Simulation summary

1. TaNbCN (space group P3m1, no. 156): MACE-MPA-0 (machine-learned potential) lowest optical phonon at the zone centre (negative if imaginary) 130.5 cm⁻¹
2. SnGeSb₂Te₅ (space group Cm, no. 8): PET-MAD-S 1.6 (machine-learned potential) lowest optical phonon at the zone centre (negative if imaginary) -93.01 cm⁻¹
3. FePt₂Ni (space group Pmmm, no. 47): MACE-MPA-0 (machine-learned potential) lowest optical phonon at the zone centre (negative if imaginary) 82.02 cm⁻¹
4. Al₄P₂AsSb (space group Cm, no. 8): DFT (PBE) lowest optical phonon at the zone centre (negative if imaginary) 66.61 cm⁻¹
5. SbNbN₂Cl₂ (space group R3m, no. 160): PBE+D3(BJ) lowest optical phonon at the zone centre (negative if imaginary) 84.44 cm⁻¹
6. GaAl₂AsSb₂ (space group Imm2, no. 44): DFT (PBEsol) lowest optical phonon at the zone centre (negative if imaginary) 60.74 cm⁻¹
7. ordered Cs₀.₅Na₀.₅F (space group R-3m, no. 166): PET-MAD-S 1.6+D3(BJ) (machine-learned potential) lowest optical phonon at the zone centre (negative if imaginary) 86.18 cm⁻¹
8. MoNi (space group P4/nmm, no. 129): EAM (force field) (remark: doubtful: it relaxed to a cell whose proportions differ from the given one's by over 8%) lowest optical phonon at the zone centre (negative if imaginary) 147.1 cm⁻¹
9. As₄P₃Br₃ (space group Cm, no. 8): PBE+D3(BJ) lowest optical phonon at the zone centre (negative if imaginary) 31.96 cm⁻¹
10. TaRuNiAl (space group P4mm, no. 99): DFT (PBEsol) lowest optical phonon at the zone centre (negative if imaginary) 134.8 cm⁻¹
11. Ti₂N₂ClBr (space group Pmm2, no. 25): PET-MAD-S 1.6+D3(BJ) (machine-learned potential) lowest optical phonon at the zone centre (negative if imaginary) 51.30 cm⁻¹
12. Ga2AlP2As (space group Cm): DFT (PBEsol) lowest optical phonon at the zone centre (negative if imaginary) 86.40 cm⁻¹
13. ordered In₀.₈Ga₀.₂As (space group Imm2, no. 44): PET-MAD-S 1.6+D3(BJ) (machine-learned potential) lowest optical phonon at the zone centre (negative if imaginary) 45.20 cm⁻¹
14. GaAl₄AsSb₄ (space group P1, no. 1): DFT (PBE) (remark: doubtful: it relaxed to a cell whose proportions differ from the given one's by over 8%) lowest optical phonon at the zone centre (negative if imaginary) 50.77 cm⁻¹, mean electronic relative permittivity 13.27, long-wavelength refractive index (mean over directions) 3.643
15. Bi₄PO₄Cl (space group C2/m, no. 12): DFT (PBE) lowest optical phonon at the zone centre (negative if imaginary) -31.69 cm⁻¹
16. ScNbGa₂Sb₂ (space group Amm2, no. 38): MACE-MPA-0 (machine-learned potential) lowest optical phonon at the zone centre (negative if imaginary) 73.75 cm⁻¹
17. FePtGa₂ (space group P4/mmm, no. 123): SevenNet-0 (machine-learned potential) lowest optical phonon at the zone centre (negative if imaginary) 77.12 cm⁻¹
18. HgZnSeTe (space group R3m): PET-MAD-S 1.6 (machine-learned potential) lowest optical phonon at the zone centre (negative if imaginary) 30.84 cm⁻¹
19. NiBi₂ (space group C2/m, no. 12): SevenNet-0 (machine-learned potential) lowest optical phonon at the zone centre (negative if imaginary) 40.30 cm⁻¹
20. Ba₂InBi (space group Amm2, no. 38): DFT (PBE) lowest optical phonon at the zone centre (negative if imaginary) 41.20 cm⁻¹
21. Mo₂Co (space group I4/mcm, no. 140): PET-OMat-S (machine-learned potential) lowest optical phonon at the zone centre (negative if imaginary) 151.1 cm⁻¹
22. Ga₂AlPAs₂ (space group P3m1, no. 156): DFT (PBE) lowest optical phonon at the zone centre (negative if imaginary) 62.01 cm⁻¹
23. HfTi₂N₃ (space group I4/mmm, no. 139): MACE-MPA-0 (machine-learned potential) lowest optical phonon at the zone centre (negative if imaginary) 134.2 cm⁻¹
24. In₅PAs₃Sb (space group R3m, no. 160): DFT (PBEsol) lowest optical phonon at the zone centre (negative if imaginary) 26.06 cm⁻¹